First-principles data

According to DFT (PBEsol), a 4-atom Au cluster on TiN(111), with a full layer of NH in the places of the next N (unreacted with the surface) (remark: the same calculation in r2SCAN+rVV10 missed its lab check; a larger cell may hold a lower, longer shape; an idealized termination) has an energy of the heaped or upright form less the flat-lying form of -0.21 eV.

At the rev-vdW-DF2 level, a cluster of 2 Ni atoms on α-cristobalite SiO2(101) with 4.9 surface F per nm² (unreacted with the surface) (remark: the same calculation in r2SCAN+rVV10 missed its lab check; rests on an intact structure that is metastable against reacting with the surface; the flat form isn't level) shows an energy of the heaped or upright form less the flat-lying form of 0.02 eV.

According to r²SCAN+rVV10, the clean TaC(100) surface with an adsorbed Ti_5 cluster (unreacted with the surface) (remark: this method missed its lab check) has an energy of the heaped or upright form less the flat-lying form of 0.49 eV.

According to DFT (PBEsol), Co_3 cluster on graphene (unreacted with the surface) (remark: the same calculation in r2SCAN+rVV10 missed its lab check) has an energy of the heaped or upright form less the flat-lying form of -0.62 eV.

According to r²SCAN+rVV10, Rh_5 on clean β-Si3N4(0001) (unreacted with the surface) (remark: this method missed its lab check; the surface is metastable, as it has a lower form; the flat form isn't level) has an energy of the heaped or upright form less the flat-lying form of 0.87 eV.

At the r²SCAN+rVV10 level, a supported W_5 cluster on 1L PtSe2 (1T polytype) (unreacted with the surface) (remark: this method missed its lab check; rests on an intact structure that is metastable against reacting with the surface; the flat form isn't level) shows an energy of the heaped or upright form less the flat-lying form of -1.97 eV.

At the r²SCAN+rVV10 level, Pt_2 cluster adsorbed on a freestanding MoS2 monolayer with a top-side S vacancy concentration of 1/16 (unreacted with the surface) (remark: this method missed its lab check; only one of the forms has an atom in the vacancy; a much lower form may have been missed; the flat form isn't level) shows an energy of the heaped or upright form less the flat-lying form of 3.30 eV.

At the RPBE level, 3-atom Ag cluster on the Cu(111) surface (unreacted with the surface) (remark: the same calculation in r2SCAN+rVV10 missed its lab check) shows an energy of the heaped or upright form less the flat-lying form of 0.50 eV.

At the r²SCAN+rVV10 level, iron cluster (n = 6) on a bare monoclinic-phase HfO2(-111) substrate (unreacted with the surface) (remark: this method missed its lab check; the flat form isn't level) shows an energy of the heaped or upright form less the flat-lying form of -0.42 eV.

According to r²SCAN+rVV10, a 3-atom Au cluster on monolayer h-BN (unreacted with the surface) (remark: this method missed its lab check; the flat form may be barely stable, or a saddle; the flat form isn't level) has an energy of the heaped or upright form less the flat-lying form of -0.38 eV.

According to DFT (PBEsol), a 4-atom Pt cluster on Ag(111) (unreacted with the surface) (remark: the same calculation in r2SCAN+rVV10 missed its lab check; rests on an intact structure that is metastable against reacting with the surface) has an energy of the heaped or upright form less the flat-lying form of 0.87 eV.

At the DFT (PBEsol) level, an adsorbed silver cluster of 4 atoms on clean α-Al2O3(0001) (unreacted with the surface) (remark: the same calculation in r2SCAN+rVV10 missed its lab check; the flat form isn't level) shows an energy of the heaped or upright form less the flat-lying form of 0.51 eV.